1. m-HfO$_2$, W–H complex ($\mathrm{W_{Hf}}$–$\mathrm{H_{i}}$), charge 0, spin 1/2, about C1 symmetry, nucleus: W with 1 H at 1.64 Å and 7 O at 2.01 to 2.23 Å, part of the defect and with the most spin: DD-PBE0 on HSE06 geometries (remark: transition-metal guests' couplings missed their lab check; much of the isotropic part may be the PAW potential's error; the PAW potential made test molecules' isotropic parts too large; the orbital term is left out, and may be large; the isotropic part lacks core polarization) isotropic component of the ¹⁸³W hyperfine interaction -235 MHz